First-principles data

Q: What does r2SCAN+rVV10 with HSE06 band edges give for a CuCl (110) (F-43m)/CuGaSe2 (110) (I-42d) heterostructure?
A: The valence offset (film less substrate) is -0.347 eV and the conduction offset (film less substrate) is 0.653 eV.